First-principles data

According to HSE06 with spin–orbit coupling, electrons in BiCdSe2I (space group C2/m) has a thermopower at 300 K for a doping level of 1e+18 cm⁻³ of -500 uV/K, a thermopower at 300 K for a doping level of 1e+19 cm⁻³ of -308 uV/K, a thermopower at 300 K for a doping level of 1e+20 cm⁻³ of -146 uV/K and a thermopower at 300 K for a doping level of 1e+21 cm⁻³ of -11 uV/K.
At the r2SCAN with spin–orbit coupling level, mobile electrons in K2AgAs (space group Cmcm) shows a thermopower at 300 K for a doping level of 1e+18 cm⁻³ of -417 uV/K, a thermopower at 300 K for a doping level of 1e+19 cm⁻³ of -224 uV/K, a thermopower at 300 K for a doping level of 1e+20 cm⁻³ of -76 uV/K and a thermopower at 300 K for a doping level of 1e+21 cm⁻³ of -34 uV/K.
At the r2SCAN with spin–orbit coupling level, mobile electrons in Sr2Nb2O7 (space group C2/m) shows a thermopower at 300 K for a doping level of 1e+18 cm⁻³ of -740 uV/K, a thermopower at 300 K for a doping level of 1e+19 cm⁻³ of -541 uV/K, a thermopower at 300 K for a doping level of 1e+20 cm⁻³ of -342 uV/K and a thermopower at 300 K for a doping level of 1e+21 cm⁻³ of -139 uV/K.
At the r2SCAN with spin–orbit coupling level, mobile electrons in Y(SeO4)F (space group C2/m) shows a thermopower at 300 K for a doping level of 1e+18 cm⁻³ of -508 uV/K, a thermopower at 300 K for a doping level of 1e+19 cm⁻³ of -314 uV/K, a thermopower at 300 K for a doping level of 1e+20 cm⁻³ of -155 uV/K and a thermopower at 300 K for a doping level of 1e+21 cm⁻³ of -71 uV/K.
According to HSE06 with spin–orbit coupling, hole carriers in Sr2Mg(BO3)2 (space group C2/m) has a thermopower at 300 K for a doping level of 1e+18 cm⁻³ of 646 uV/K, a thermopower at 300 K for a doping level of 1e+19 cm⁻³ of 448 uV/K, a thermopower at 300 K for a doping level of 1e+20 cm⁻³ of 253 uV/K and a thermopower at 300 K for a doping level of 1e+21 cm⁻³ of 91 uV/K.
According to HSE06 with spin–orbit coupling, electrons in BiZnF5 (space group C2/c) has a thermopower at 300 K for a doping level of 1e+18 cm⁻³ of -581 uV/K, a thermopower at 300 K for a doping level of 1e+19 cm⁻³ of -384 uV/K, a thermopower at 300 K for a doping level of 1e+20 cm⁻³ of -195 uV/K and a thermopower at 300 K for a doping level of 1e+21 cm⁻³ of -59 uV/K.
According to HSE06 with spin–orbit coupling, mobile electrons in CaMg2ZnF8 (space group Cmmm) has a thermopower at 300 K for a doping level of 1e+18 cm⁻³ of -416 uV/K, a thermopower at 300 K for a doping level of 1e+19 cm⁻³ of -224 uV/K and a thermopower at 300 K for a doping level of 1e+20 cm⁻³ of -74 uV/K.
According to r2SCAN with spin–orbit coupling, hole carriers in K2NaYF6 (space group Fm-3m) (remark: The holes are so heavy that they may hop rather than move in bands, which the calculation assumes) has a thermopower at 300 K for a doping level of 1e+18 cm⁻³ of 832 uV/K, a thermopower at 300 K for a doping level of 1e+19 cm⁻³ of 634 uV/K, a thermopower at 300 K for a doping level of 1e+20 cm⁻³ of 435 uV/K and a thermopower at 300 K for a doping level of 1e+21 cm⁻³ of 235 uV/K.